Simulation summary

| Compound | Symmetry | Case | Functional | Result |
|---|---|---|---|---|
| BiLuSrBaO6 | #4 | - | r2SCAN | atomic volume 15 A^3/atom |
| ordered AgInSe1.5S0.5 | #5 | Zn incorporated on the In sublattice | the study of a defect (r2SCAN+rVV10, against HSE06's band edges) | E_form (mid-gap Fermi level, growth conditions favoring the defect) 0.59 eV |